Calculated properties

Compound, System, Theory, Remark, Result
gaseous InH3(PH3), name: trihydrido(phosphine)indium, ωB97M-V without VV10//ωB97X-D3(BJ), -, dipole moment 3.81 D
gaseous TaClBr2, name: dibromochlorotantalum, ωB97M-V without VV10//ωB97X-D3(BJ), a ground state's spin is unsure, dipole moment 0.87 D
gaseous SbH2Cl, name: chlorodihydridoantimony, ωB97M-V without VV10//ωB97X-D3(BJ), -, dipole moment 2.39 D
gaseous CH3N(CH3)Si(CH3)2SiF2CH3, -, ωB97X-D3(BJ), -, dipole moment 2.87 D
isolated system of one neutral chromium atom and one neutral niobium atom, "sign convention: + for a positive Nb end, state: lowest found", scalar-relativistic r2SCAN, -, dipole moment (2 Å apart) 0.19 D
gaseous TiMeCl2, name: dichloro(methyl)titanium, ωB97M-V without VV10//ωB97X-D3(BJ), -, dipole moment 1.63 D
gaseous As(OtBu)3, -, PBE0-D3(BJ), -, dipole moment 1.51 D; HOMO energy -6.95 eV; computed HOMO-LUMO gap 6.73 eV; zero-point energy 992.7 kJ/mol; standard entropy at 298 K 623 J/(mol K); harmonic wavenumber of the strongest infrared band 1210 cm-1
an isolated pair of neutral Ne and Os atoms, "lowest electronic state found, positive if the Os end is positive", scalar-relativistic r2SCAN, -, dipole moment (1.2 Å apart) -3.16 D; dipole moment (1.3 Å apart) -2.65 D; dipole moment (1.4 Å apart) -2.29 D; dipole moment (1.5 Å apart) -2.23 D; dipole moment (1.6 Å apart) -2.06 D; dipole moment (1.8 Å apart) -2.87 D
gaseous Ga(iPr-amd), "iPr-amd: N,N'-diisopropylacetamidinato", PBE0-D3(BJ), -, dipole moment 2.88 D; HOMO energy -5.57 eV; computed HOMO-LUMO gap 4.60 eV; zero-point energy 638.1 kJ/mol; standard entropy at 298 K 512 J/(mol K); harmonic wavenumber of the strongest infrared band 1568 cm-1
gaseous AlMe(OtBu), name: (tert-butoxo)(methyl)aluminium, ωB97M-V without VV10//ωB97X-D3(BJ), -, dipole moment 0.73 D
gaseous SnBr2, name: tin dibromide, ωB97M-V without VV10//ωB97X-D3(BJ), -, dipole moment 2.94 D
an isolated pair of neutral B and Kr atoms, "lowest electronic state found, positive if the Kr end is positive", scalar-relativistic r2SCAN, -, dipole moment (0.4 Å apart) -1.05 D; dipole moment (0.45 Å apart) -0.99 D; dipole moment (0.5 Å apart) -0.96 D; dipole moment (0.6 Å apart) -0.78 D; dipole moment (0.7 Å apart) -0.62 D; dipole moment (0.8 Å apart) 3.10 D